Simulation summary

Crystal & Space group & System & Method & Ionisation energy [eV] \\
\hline
orthorhombic perovskite SnCdO$_{3}$(100) & - & 8.4 Å thick & r2SCAN+D3(BJ)-ATM & 6.70 \\
LiSrP (lithium strontium phosphide) & P6$_{3}$/mmc & (11$\bar{2}$0) face, 6.5 Å thick & AM05 & 3.00 \\